Computed values

hexagonal GaN, Fe replacing Ga next to Zn replacing Ga, charge 0, spin 2, about C1 symmetry, nucleus: Ga with 4 N at 1.94 to 1.97 Å, 3.21 Å from the atom with the most spin / r2SCAN on HSE06 geometries / quadrupole coupling eQVzz/h of ⁶⁹Ga 8.70 MHz / net spin on the atom (in its Voronoi cell) 0.012 electrons